Simulation summary

According to r2SCAN+rVV10, La2Y2PtCu3 (Pmm2) has a mean atomic volume of 23.1 A^3/atom.
At the r2SCAN+rVV10 level, a sheet of monoclinic Sn₂Pt₂SSe₇ (Cm) (2 monolayers) shows an effective mass of electrons of 0.61 m_e.
According to r2SCAN, tetragonal Pd₄Ni₅ intermetallic (I4/mmm) has a mean atomic volume of 12.6 A^3/atom.
According to HSE06, a neutral H interstitial in MgLaRu (P31m) (27-atom cell, from the pure elements) (remark: doubtful: it includes the strain energy of another functional's geometry) has a ΔE_f of -0.80 eV.
At the optB88-vdW level, a monoclinic molybdenum nitride Mo₂N₃(010) slab (Cm) (12.8 Å thick) shows a calculated bandgap of 0.00 eV.
At the vdW-DF level, tetragonal Ba₃LaAu₄ intermetallic (P4/mmm) shows an average DOS within approximately ±0.4 eV of the Fermi level of 0.749 states/eV per atom.
At the r2SCAN+rVV10 level, Se substituting for Mo (site 2 of 2) in alpha-NiMoO4 (C2/m) (1 in 4) shows a net magnetic moment of the simulation cell (spin only) of 8 μ_B and a largest on-site spin moment of 1.684 μ_B.
According to HSE06, trigonal WSi₄C₅ (P3m1) has an average DOS within approximately ±0.4 eV of the Fermi level of 0.136 states/eV per atom.
According to HSE06, the (110) face of tetragonal IrNi₃ intermetallic (P4/mmm) (11.0 Å thick) (remark: doubtful: it includes the strain energy of another functional's geometry) has an E_surf of 1.64 J/m².
At the HSEsol level, a monoclinic yttrium indium gallium nitride YInGaN₃(001) slab (P2₁) (10.6 Å thick) shows a calculated bandgap of 2.22 eV.
At the PBEsol level, the point defect Cd_Mn in monoclinic manganese gold selenide MnAuSe₄ (P2/m) (25% Cd doping) shows a cell parameter a of 4.918 Å, a unit-cell edge length b of 3.728 Å, a lattice parameter c of 6.994 Å, an average bond length at the dopant site (6 nearest neighbors) of 2.748 Å and a ΔV_atom/V_atom of 2.992 %.
According to PBEsol, Co substituting for Ni in Heusler LiNi2Ge (Fm-3m) (1 in 16) has a substitution energy E_sub of 0.31 eV.
At the HISS level, Zn substituting for Al (site 1 of 3) in InGa4Al3Se8 (P3m1) (1 in 12) (remark: doubtful: the moment doesn't fit the electron count, so bands are partly filled on this k-mesh) shows a calculated max. energy gap near E_F of 1.535 eV, a calculated HOMO-LUMO gap of 0.000 eV, a net magnetic moment of the simulation cell (spin only) of 0.500 μ_B and a largest on-site spin moment of 0.064 μ_B.
At the PBEsol level, In substituting for Cr in TiCr2 (Fd-3m) (1 in 16) shows an average DOS within approximately ±0.4 eV of the Fermi level of 0.866 states/eV per atom.
At the r2SCAN level, a monoclinic Y₄N₂Te₃(010) slab (C2/m) (4.0 Å thick) shows a mean distance to the closest neighbouring atom of 2.405 Å, a film thickness (nucleus to nucleus) of 4.009 Å and a minimum interatomic distance of 2.110 Å.
At the PET-OMat-S (machine-learned potential) level, the point defect Al_Ti in cubic Laves phase TiCo₂ (1 of 8 replaced) shows a substitution energy E_sub of 0.08 eV.
At the PBEsol level, tetragonal Mg₂Cd₂Hg₄Te₃Se₅ (I4mm) shows a ΔH_f of -0.35 eV per atom.
At the HSE06 level, the (100) face of tetragonal SrAu₂Al₂ intermetallic (P4/nmm) (4.4 Å thick) (remark: doubtful: it includes the strain energy of another functional's geometry) shows an E_surf of 0.90 J/m².
According to SCAN+rVV10, a monoclinic potassium lithium zinc telluride KLiZnTe₂(100) slab (C2/m) (6.0 Å thick) has an EA of 2.04 eV.
According to optB88-vdW, the (101) face of tetragonal TaSn₂ intermetallic (I4/mcm) (10.8 Å thick) has a WF of 4.51 eV.
According to r2SCAN, a neutral In vacancy in Ti2InGa (P4/mmm) (32-atom cell, from the pure elements) has a ΔE_f of 2.15 eV.
According to r2SCAN, Pt substituting for Ir in Ba4IrO6 (R-3c) (1 in 4) has a substitution energy E_sub of 0.14 eV.
At the vdW-DF-cx level, the (110) face of tetragonal Sc₂RuSn intermetallic (P4/mmm) (4.5 Å thick) shows a WF of 3.83 eV.
At the HSE12s level, a (10-10) film of Ti₄Nb₃Pt₂ intermetallic (thickness t ≈ 8 Å (ordered-cell indices), Au substitution at the outermost Pt sites) shows a calculated bandgap of 0.00 eV.
At the r2SCAN+D3(BJ)-ATM level, a neutral Ir vacancy (11-fold site) in Zr2Ir3In2 (R-3m) (28-atom cell) shows an average DOS within approximately ±0.4 eV of the Fermi level of 0.348 states/eV per atom.
According to PBEsol, rhombohedral Pb₅STe₄ (R-3m) has a lowest ω_opt(Γ) (< 0 if imaginary) of 30.49 cm⁻¹.
At the HSEsol level, the (110) face of orthorhombic FeIrCo₄ intermetallic (Pmmm) (6.2 Å thick) (remark: not the ground state; doubtful) shows a WF of 5.13 eV.
At the r2SCAN+rVV10 level, the point defect Tiᵢ⁰ in trigonal titanium carbide Ti₂C (P-3m1) (cell size N_atoms = 27) shows an average DOS within approximately ±0.4 eV of the Fermi level of 0.815 states/eV per atom.
According to AM05, the point defect Al_As⁰ (site 3 of 7) in rhombohedral indium gallium aluminum arsenide InGa₃Al₃As₇ (R3m) (cell size N_atoms = 42) (remark: doubtful: the moment doesn't fit the electron count, so bands are partly filled on this k-mesh) has a calculated HOMO-LUMO gap of 0.000 eV.
According to PET-OMat-S (machine-learned potential), rhombohedral CsHSe (R3m) has a ΔH_f of -0.74 eV per atom. Experiment gives CsHSe (Pm-3m) a formation enthalpy of -36.7 kcal/mol (298 K).
According to PBEsol, the point defect Y_Ca in orthorhombic CaScNi₂Al₄ intermetallic (Amm2) (1 of 4 replaced) has a substitution energy E_sub of -0.85 eV.
According to r2SCAN, the point defect Sb_Sn in cubic Pt₇Sn intermetallic (Fm-3m) (1 of 4 replaced) has a cell parameter a of 7.971 Å, an average bond length at the dopant site (12 nearest neighbors) of 2.823 Å and a ΔV_atom/V_atom of 0.179 %.